Q: What does PBEsol0 give for Ba4Al6O12Te [I-43m] (cell parameters taken from Sr4Al6O12Te)?
A: The theoretical bandgap energy is 4.54 eV.

Task: estimate the DFT (PBEsol) result for PtPd3Fe4 [I4/mmm] (spins alternating (001) planes).
Answer: atomic volume 13.2 Å³/atom

Task: estimate the DFT-LDA result for AlB2 (aluminum diboride) [P6/mmm] (uniaxial strain ε = +2% along [1-100]).
Answer: DOS near EF (about ±0.2 eV) 0.122 states/eV per atom, E_strain 5.785 meV/atom and uniaxial stress (tension positive) 10.99 GPa

Task: estimate the HSE06+D3(BJ) result for Nb3TeI7 [P3m1] (uniaxial strain ε = -1.6% along [11-20]).
Answer: theoretical bandgap energy 1.16 eV

Q: What does DFT (PBEsol) give for Ag7Cu [R-3m] (-1% isotropic strain within the (0001) plane)?
A: The atomic volume is 15.9 Å³/atom.

Task: estimate the HSE06@PBE result for In2AlN3 [Cm].
Answer: theoretical bandgap energy 1.58 eV

Task: estimate the r2SCAN meta-GGA result for Ti5Ru6Al [Immm].
Answer: DOS near EF (about ±0.4 eV) 0.310 states/eV per atom, shear modulus (VRH average) 117.3 GPa, VRH-averaged elastic modulus E 300.8 GPa, Poisson's ratio (Hill) 0.282, longitudinal sound velocity vl (polycrystalline) 6.745 km/s and vt (polycrystal) 3.717 km/s

Task: estimate the SevenNet-0 (machine-learned potential) result for Mn2Fe3Pt2Ni [Pmm2] (remark: not the ground state; doubtful: it relaxed to a cell whose proportions differ from the given one's by over 8%; without LO-TO splitting).
Answer: maximum zone-center phonon frequency (no LO-TO splitting) 244 cm^-1

Task: estimate the MACE-MPA-0 (machine-learned potential) result for Sr2SiCN4 [C2/m].
Answer: ΔHf -0.67 eV atom⁻¹

Q: What does WC give for Sr2LuFeO6 [Fm-3m] (+2% biaxial strain in the (001) plane) (remark: not the ground state)?
A: The net spin moment is 0.30 μB per atom.

Task: estimate the vdW-DF3-opt1 result for Cs2AgAuTe2 [P-6m2].
Answer: shear modulus (VRH average) 14.76 GPa, VRH-averaged elastic modulus E 38.01 GPa, elastic constant C11 67.91 GPa, elastic constant C12 38.42 GPa, elastic constant C13 13.06 GPa and elastic constant C33 33.54 GPa

Q: What does MACE-MPA-0 (machine-learned potential) give for ZrNi2Si5 [I4/mmm] (remark: without LO-TO splitting)?
A: The maximum zone-center phonon frequency (no LO-TO splitting) is 350 cm^-1.